First-principles data

DFT-PBEsol run on La2YCuO6 (space group P2/m, #10) (remark: doubtful) finished: total (electronic + ionic) dielectric constant = 24.4
DFT-PBEsol run on BePbZn2S4 (space group I-42m, #121) finished: total (electronic + ionic) dielectric constant = 12.5